nitrogen on oxygen's site in a stack of monoclinic HfO$_{2}$(010) sandwiched between TiN(001) electrodes with 7.5 more oxygen atoms per nm², 7.4 angstrom from the electrode's outer atomic plane at interface no. 1, inside monoclinic HfO$_{2}$, bonding partners 3 Hf, 9.4×10¹³ per square centimetre by HSE06 (remark: one site in one model; far spins add noise; not checked against measurements) → defect formation energy for electrons exchanged with the electrode Fermi level, with respect to N$_{2}$ and O$_{2}$ molecules 4.21 eV
gas-phase ligand exchange MoO2I2 + Al(N(CH3)2)3 → MoO2(N(CH3)2)I + Al(N(CH3)2)2I by ωB97X-D3(BJ) → singlet TS entropy with respect to the isolated reactants (step 1 of 2, 298 K, 1 bar) -214.5 J/(mol K), zero-point vibrational energy (ZPVE) of the transition state relative to the separated reactants for singlet step 1 of 2 9.5 kJ/mol
cubic AlAs [F$\bar{4}$3m, No. 216], Mn substituting for Al at the Al-core 60° perfect dislocation, Burgers vector 1/2⟨110⟩, line along ⟨110⟩, glide plane (111), core structure: glide set, with a 5/7 ring and a single period, one defect per 16.1 Å of line by dielectric-dependent r2SCAN hybrid on r2SCAN geometries (remark: the same calculation in r2SCAN missed its lab check in Si; includes the potential of a charged line, which depends on the cell) → binding energy to the dislocation in charge state -1 (positive = attractive) 0.65 eV
amorphous In-Ga-Zn oxide (In:Ga:Zn = 1:3:6), O atom (neighbours Ga at 1.84 Å (which has 4 O), Ga at 1.88 Å (3 O), Zn at 1.97 Å (4 O); 3.0 Å from the defect) at an O vacancy holding one H (charge 0; as H on metal; the missing O was bonded to 1 Ga and 3 Zn; nearest metals Zn at 1.6 Å, Ga at 1.8 Å, Zn at 2.2 Å, Zn at 2.7 Å and Zn at 3.5 Å) by HSE06 on r2SCAN geometries (remark: not checked against measurements; a learned potential made the glass; this form is never the stable one in HSE06) → ¹⁷O a$_{iso}$ -40.3 MHz, smallest-magnitude principal value of the ¹⁷O hyperfine tensor -32.3 MHz, principal ¹⁷O HFCC (middle in magnitude) -32.6 MHz, ¹⁷O hyperfine tensor eigenvalue of greatest magnitude -56.0 MHz
bare Al(111) surface, ordered monolayer of the carboxylic acid C5H10O2 (R-COOH → RCOO* + ½ H2, R = butyl), molecular coverage 4.84 nm⁻², 1 per periodic cell by BEEF-vdW on rev-vdW-DF2 geometries (remark: not checked against measurements) → WF of the uncoated surface 4.32 eV
bare monoclinic HfO2(-111), band of the symmetric C-H stretch of CH3 bonded to Si (the higher in wavenumber of 2 such; one mode per cell) at the reacting site after the step SiMe2(NMe2)2 → SiMe2(NMe2)* + NMe2*, 1.3 nm² cell by PBEsol (remark: not checked against measurements; the product may have lower forms; rough, from few k-points) → IR intensity per cell summed over both in-plane directions 2.1 km/mol
B diffusion into the Si-terminated NiSi$_{2}$(111) surface, 2.0 B atoms/nm², from the lowest-energy site within 2.58 Å below the surface to the lowest-energy site at a depth of 2.58–5.16 Å by rev-vdW-DF2 (remark: not checked against measurements; a host atom moved far off its site; metastable, as a structure with a displaced host atom lies lower; a lower minimum on the outer side makes the barrier from there higher; the saddle leads to a state with a displaced host atom) → E$_{a}$ (overall, without ZPE) 0.90 eV, shift in activation energy due to zero-point vibrations -0.03 eV, ν$_{0}$(300 °C) 7.9e+12 s⁻¹
thermal ALD of Ru on Ru(0001) from Ru(N,N'-dimethylacetamidinate)2(CO)$_{2}$, followed by NH$_{3}$, doses: 10 Pa for 2 s then 100 Pa for 10 s, with 5 s purges, Me-amd: N,N'-dimethylacetamidinate by a mean-field microkinetic model on RPBE//rev-vdW-DF2 (worse than guessing on published processes) (remark: this model missed its lab check; the precursor already loosens a ligand as it lands; the model has no sink for the precursor's carbon, so any that stays limits growth; no growth of Ru; that may be false, as this functional puts deposition too far uphill) → net GPC (Ru, 400 °C) 0.00 atoms/nm²
reaction H2* + Cl* → HCl* + H* on Si-terminated tetragonal WSi2(112) precovered with 8.0 Cl per nm², periodic surface cell of 1.24 square nanometres by rev-vdW-DF2 (remark: this method missed its lab check on clean surfaces' barriers; the surface itself rearranges; the layer rearranges into a lower form than its reference; the layer has a lower arrangement that the search missed; the barrier may be too high, as the path starts above the reactants' lowest state; may include a further rebuilding of the surface; DFT didn't follow the whole path) → activation energy relative to the separately adsorbed reactants 1.42 eV
clean Cu$_{2}$O(111), surface Cu atom (bonded to H and O; 1.0 Å below the adsorbate-free surface's top heavy atom; one of 2 alike) beside reacted SiH4 (split into SiH3 (on Cu and O) and H (on Cu)), surface concentration Γ = 0.81 nm⁻² by PBEsol ΔSCF on r2SCAN+rVV10 geometries (remark: its lab check passed, but had no case like this; another termination may be more stable; the surface is metastable, as it has a lower form; includes a rearrangement of the slab; its calibration, in a metal, may not carry over; other products may be lower; less sure for a transition metal in a compound) → Cu 2p3/2 BE (vs. E$_{vac}$ of the adsorbate-free surface, one-point calibration to experiment) 937.79 eV
tetragonal NbP [I4$_{1}$md, No. 109], free-standing (112) nanofilm (thickness 1.09 nm), thickness: 10 atomic layers, non-equivalent faces, top termination: Nb, top-side adsorbate: H (ordered, 3.4 atoms/nm²), T = 300 K, J ∥ [11$\bar{1}$] by r2SCAN (remark: not checked against measurements; magnetic here, unlike the bulk, perhaps spuriously; functionals differ widely on its moments) → conductance per unit width in the ballistic limit (Fermi energy shifted by -0.2 eV) 1.81 G₀/nm, conductance per unit width in the ballistic limit (Fermi energy shifted by -0.1 eV) 1.86 G₀/nm, conductance per unit width in the ballistic limit (Fermi energy shifted by +0.1 eV) 2.17 G₀/nm, conductance per unit width in the ballistic limit (Fermi energy shifted by +0.2 eV) 2.46 G₀/nm
TS for the homogeneous vapor-phase exchange of ligands that converts Rh(CH$_{3}$)F$_{5}$ and Al(CH$_{3}$)$_{3}$ into Rh(CH$_{3}$)$_{2}$F$_{4}$ and Al(CH$_{3}$)$_{2}$F, quartet path, step 2 of 2 by ωB97X-D3(BJ) → d(Al–F) for the bond formed by the reaction 1.72 Å, Al-F MBO (bond formed on reaction) 0.82
the reaction Ni(tmeda)Cl2* + AlH2* → Ni(tmeda)Cl* + AlH2Cl* on Al-terminated NiAl(100), tmeda: tetramethylethylenediamine by optB88-vdW//rev-vdW-DF2 (remark: this method puts whole depositions too far uphill) → reaction energy for separately adsorbed reactants and products -0.11 eV
SnSSe monolayer (S-Sn-Se from the bottom) on PtSe$_{2}$, the upper layer displaced by 7/12 of the long diagonal of the cell relative to AbC CaB stacking, stacking written bottom to top (capitals = anions), both layers on one strained lattice, AbC AbC at 1/3 by r2SCAN+rVV10 (remark: not checked against measurements) → ΔE relative to AbC AbC stacking 10.69 meV per unit cell, interlayer gap Δz between the interfacial atomic planes 3.096 Å, electrostatic potential offset between vacuum plateaus (top minus bottom) 296.2 mV
As dangling bond (backed by two Ga and one In) with O in place of the As near the interface of Al2O3 on In0.5Ga0.5As(110), 0.6 Å deep in In$_{0.5}$Ga$_{0.5}$As, from interface 1 at its top (110) face bordering Al$_{2}$O$_{3}$ by HSE06 (remark: one site in one model; one charge is only metastable; this method missed its lab check) → ε(+1/0) − E$_{VBM}$, In$_{0.5}$Ga$_{0.5}$As -0.54 eV
TaN [P-62m], dissolved Re, rich limits set by the pure elements or spontaneous vacancies, ignoring other compounds by r2SCAN (remark: this method missed its lab check; may not be converged with the cell's size; this route is in doubt) → Ta-rich equilibrium activation enthalpy of diffusion via V_Ta, with its most stable site as the zero of energy 6.09 eV, activation energy for Ta-vacancy-mediated diffusion at equilibrium under N-rich conditions, referenced to the most stable site 3.39 eV
amorphous gallium-zinc oxide (5:1 Ga:Zn), Ga atom (bonded to 4 O; 2.93 Å from the defect) at an O vacancy (charge 0; the missing O was bonded to 3 Ga; nearest metals Ga at 1.5 Å, Ga at 1.7 Å, Ga at 2.9 Å, Ga at 3.0 Å and Zn at 3.5 Å) by r2SCAN (remark: such values missed their lab check; a learned potential made the glass) → C_Q (e²qQ/h) of ⁷¹Ga 8.9 MHz, η (EFG) 0.57
nitrogen on the oxygen site near the interface of a-HfO$_{2}$ on a-InGaZn$_{4}$O$_{7}$, distance to interface 2 = 0.8 Å, in a-InGaZn$_{4}$O$_{7}$, nearest neighbors 1 × Hf, 1 × In, 2 × Zn by HSE06 (remark: one site in one model; includes a wider rearrangement of the stack; not converged with the cell's size; this method missed its lab check) → defect effective U parameter centered on charge state +4 1.23 eV, defect effective U parameter centered on charge state +3 -0.40 eV, defect effective U parameter centered on charge state +2 0.25 eV, defect effective U parameter centered on charge state +1 0.06 eV
O vacancy with added H near the interface of orthorhombic Hf$_{0.5}$Zr$_{0.5}$O$_{2}$(100) on amorphous SiO$_{2}$, in the amorphous SiO$_{2}$, 1.9 Å away from interface 1 by HISS (remark: one site in one model; the defect moves or rebonds away from this site; a nearby site is lower; a lower state of another sort isn't counted; the passivant doesn't stay bonded at the defect; not checked against measurements) → binding energy (positive if bound) relative to a free H atom (Fermi level at the VBM of orthorhombic Hf0.5Zr0.5O2) 5.43 eV
the reaction SiH3CH3* → SiH2CH3* + H* on Si-terminated Mo3Si(110) precovered with 7.4 CH3 per nm², 1.35 nm² cell by harmonic transition-state theory on rev-vdW-DF2 (remark: this method missed its lab check on clean surfaces' barriers; the layer has a lower arrangement that the search missed; the layer rearranges into a higher form than its reference, and a lower one may exist; any barrier to entering the layer is left out) → log10 of the reactive sticking probability at 300 °C, assuming no blocking by the layer -3.8
clean AlN(10$\bar{1}$0), Si atom (in C5H16NSi2; bonded to N and 3 C) of reacted SiMe3(NHSiMe3) (split into C5H16NSi2 (on Al and N) and CH3 (on Al)), surface concentration Γ = 0.59 nm⁻² by HSE06 ΔSCF on r2SCAN+rVV10 geometries (remark: its lab check passed, but had no case like this; other products may be lower) → Si 2p3/2 BE (vs. E$_{vac}$ of the adsorbate-free surface, one-point calibration to experiment) 106.16 eV
tetragonal HfSiO$_{4}$ [I4$_{1}$/amd, No. 141], aluminum–phosphorus defect pair (Al$_{\mathrm{Si}}$–P$_{\mathrm{Si}}$), charge -1, spin 1/2, about C1 symmetry, nucleus: O with 1 P at 1.60 Å and 2 Hf at 2.20 to 2.33 Å, 1.6 Å from the atom with the most spin by HSE06 (remark: this charge is never the stable one) → smallest-magnitude principal value of the ¹⁷O hyperfine tensor -17.4 MHz, ¹⁷O HFC principal value A$_{ii}$ (second largest in magnitude) -17.8 MHz, ¹⁷O A-tensor eigenvalue of largest magnitude -31.4 MHz, A$_{iso}$^core(¹⁷O) 2.88 MHz
(0001)-oriented hexagonal La$_{2}$O$_{3}$ with a hydroxylated surface carrying 10.0 OH sites per nm², surface O atom (bonded to H and 2 La, and to Al of the adsorbate; donating an H bond to O; 0.1 Å above the adsorbate-free surface's top heavy atom) beside the adsorbed product of the step O-AlMe(OiPr)* + H2O → O-Al(OH)(OiPr)* + CH4 (earlier: AlMe2(OiPr) monomer binds at O-H and loses Me as CH4), surface concentration Γ = 0.83 nm⁻² by r2SCAN ΔSCF on r2SCAN+rVV10 geometries (remark: its lab check passed, but had no case like this; one of several forms of this termination; the surface is metastable, as it has a lower form; the substrate's O line converged slowly; the product may have lower forms; a little less sure, as it converged slowly) → O 1s binding energy shift relative to the substrate peak 3.22 eV, relaxation contribution to the O 1s chemical shift with respect to the substrate peak 1.58 eV
cubic Rh [Fm$\bar{3}$m, No. 225], free-standing (110) nanofilm (thickness 1.21 nm), slab of 9 atomic layers, ordered F adlayer (9.8 atoms/nm²) on the top surface, 300 K, transport along [1$\bar{1}$0] by PBEsol on rescaled r2SCAN geometries (remark: not checked against measurements; functionals differ widely on its moments) → conductance per unit width in the ballistic limit (Fermi energy shifted by -0.2 eV) 23.5 G₀/nm, conductance per unit width in the ballistic limit (Fermi energy shifted by -0.1 eV) 23.8 G₀/nm, conductance per unit width in the ballistic limit (Fermi energy shifted by +0.1 eV) 22.8 G₀/nm, conductance per unit width in the ballistic limit (Fermi energy shifted by +0.2 eV) 25.6 G₀/nm